Simulation summary

formula	method	remark	result
Ge23As17Se60 glass (at.%)	r2SCAN with HSE06's shift	a learned potential made the glass	refractive index at 1550 nm 2.641
(ZrO2)0.964(Lu2O3)0.036 glass	r2SCAN+rVV10	a learned potential made the glass	density 5.843 g/cm³; Young's modulus 133 GPa; mean coordination of the cations 6.59; mean bond length 2.145 Å; formation energy -3.67 eV/atom
amorphous Ge45Se39Te16	r2SCAN+rVV10	a learned potential made the glass	density 4.895 g/cm³; Young's modulus 25.1 GPa; mean coordination 2.90; mean bond length 2.525 Å; formation energy -0.0881 eV/atom
(GeO2)0.62(TiO2)0.22(HfO2)0.1(TeO2)0.06 glass	r2SCAN with HSE06's shift	a learned potential made the glass	computed Tauc gap 4.61 eV; refractive index at 633 nm 1.827
Ga8Si29Se63 glass (at.%)	DFT-r2SCAN	a learned potential made the glass	static dielectric constant 6.63
amorphous Si59C21N20 at 2.661 g/cm³	r2SCAN+rVV10	a learned potential made the glass	Young's modulus 200 GPa; mean bond length 1.978 Å; formation energy -0.177 eV/atom; pressure -4.4 GPa
(HfO2)0.428(Y2O3)0.2(La2O3)0.179(SiO2)0.193 glass	r2SCAN+rVV10	a learned potential made the glass	density 6.453 g/cm³; Young's modulus 105 GPa; mean coordination of the cations 6.17; mean bond length 2.236 Å; formation energy -3.69 eV/atom
Ge17As22Se24S37 glass (at.%)	r2SCAN with HSE06's shift	a learned potential made the glass	refractive index at 1550 nm 2.410
amorphous Si52Al30Y18 oxynitride with 22% N	DFT-r2SCAN	a learned potential made the glass	computed gap with tail states 3.93 eV
(B2O3)0.489(SiO2)0.473(Y2O3)0.038 glass	DFT-r2SCAN	a learned potential made the glass	static dielectric constant 4.17
In2O3–Ga2O3–ZnO glass (28.2 mol% In2O3, 24.4 mol% Ga2O3, 47.3 mol% ZnO)	r2SCAN+rVV10	a learned potential made the glass	density 6.099 g/cm³; Young's modulus 102 GPa; mean coordination of the cations 4.90; mean bond length 2.035 Å; formation energy -1.80 eV/atom
(SnO2)0.562(HfO2)0.315(Ga2O3)0.124 glass	DFT-r2SCAN	a learned potential made the glass	static dielectric constant 15.4
(ZrO2)0.69(SiO2)0.26(HfO2)0.05 glass	r2SCAN with HSE06's shift	a learned potential made the glass	computed Tauc gap 5.25 eV; refractive index at 633 nm 1.989
As19Sb22Se59 glass (at.%)	r2SCAN with HSE06's shift	a learned potential made the glass	refractive index at 1550 nm 3.104
(In2O3)0.471(SnO2)0.426(ZrO2)0.103 glass	r2SCAN with HSE06's shift	a learned potential made the glass	refractive index at 633 nm 2.112
(SiO2)0.7(MgO)0.3 glass	DFT-r2SCAN	a learned potential made the glass	formation energy -2.903 eV/atom
Al2O3–La2O3 glass (76 mol% Al2O3, 24 mol% La2O3)	DFT-r2SCAN	a learned potential made the glass	static dielectric constant 12.7
amorphous Al64Y24Ca12 oxynitride with 17% N	DFT-r2SCAN	a learned potential made the glass	static dielectric constant 12.2
(ZrO2)0.5(SiO2)0.337(Y2O3)0.163 glass	r2SCAN with HSE06's shift	a learned potential made the glass	computed Tauc gap 5.49 eV; refractive index at 633 nm 1.935
Si0.92Mg0.08O0.678N0.828 glass	DFT-r2SCAN	a learned potential made the glass	static dielectric constant 7.37
amorphous Ga oxide	DFT-r2SCAN	a learned potential made the glass	static dielectric constant 11.3
(HfO2)0.53(SrO)0.47 glass	DFT-r2SCAN	a learned potential made the glass	static dielectric constant 15.2
(Al2O3)0.361(GeO2)0.639 glass	r2SCAN with HSE06's shift	a learned potential made the glass	computed Tauc gap 4.53 eV; refractive index at 633 nm 1.716
Si0.74Y0.26O1.337N0.355 glass	DFT-HSE06	a learned potential made the glass	computed gap with tail states 4.73 eV
Si57N25O9H9 glass (at.%, mass density 2.369 g cm⁻³)	r2SCAN+rVV10	a learned potential made the glass	Young's modulus 115 GPa; mean bond length 1.984 Å; formation energy -0.685 eV/atom; pressure -1.4 GPa
(ZrO2)0.758(Al2O3)0.242 glass	r2SCAN+rVV10	a learned potential made the glass	density 4.779 g/cm³; Young's modulus 150 GPa; mean coordination of the cations 5.82; mean bond length 2.036 Å; formation energy -3.50 eV/atom
Co66Hf16B18 glass (at.%)	DFT-r2SCAN	a learned potential made the glass	density 10.14 g/cm³; mean coordination 12.0; mean bond length 2.516 Å; formation energy -0.125 eV/atom
(SiO2)0.57(CaO)0.43 glass	r2SCAN with HSE06's shift	a learned potential made the glass	computed Tauc gap 6.26 eV; refractive index at 633 nm 1.605
H20Si80 glass (mass density 2.286 g cm⁻³)	r2SCAN+rVV10	a learned potential made the glass	Young's modulus 103 GPa; mean coordination 4.00; mean bond length 2.330 Å; formation energy 0.237 eV/atom; pressure 3.8 GPa
Si30Te59Se11 glass (at.%)	DFT-r2SCAN	a learned potential made the glass	static dielectric constant 12.5
Hf0.68La0.32O1.183N0.438 glass	DFT-r2SCAN	a learned potential made the glass	static dielectric constant 21.7
(In2O3)0.389(SnO2)0.347(WO3)0.264 glass	DFT-r2SCAN	a learned potential made the glass	static dielectric constant 15.7